{"formula": "tetragonal MgCdRh8Zn4Sn2", "sg": "I4/mmm", "xc": "r2SCAN+D3(BJ)-ATM+SOC", "energy of formation [eV/atom]": -0.50}
{"formula": "Sr2MnNbO6", "sg": "I4/m", "xc": "LAK", "remark": "doubtful: it includes the strain energy of another functional's geometry", "energy of formation [eV/atom]": -2.97}